{"formula": "Ga7AlAs8", "sg": "F-43m", "case": "Ge on the Ga site (Ge_Ga), ordered compound, not a random alloy, Wyckoff site 4a, 4 × As at d_avg = 2.46 Å", "xc": "DD-RSH-CAM", "distance from the Ge atom to its nearest neighbour, As (charge +1) [Å]": 2.45, "displacement of the Ge atom from the lattice site (charge +1) [Å]": 0.01, "distance from the Ge atom to its nearest neighbour, As (charge 0) [Å]": 2.48, "displacement of the Ge atom from the lattice site (charge 0) [Å]": 0.07}